DFT (r2SCAN) gives a phosphorus atom occupying an aluminum lattice site in α-Al$_2$O$_3$ [R$\bar{3}$c] (charge -4, atom: Al with 3 O at 1.79 to 1.80 Å and 1 P at 2.23 Å, 2.2 Å from the defect) an Al Bader charge q (ground state) of 2.40 e and a Bader charge difference Δq of Al (defective minus pristine crystal) of -0.11 e.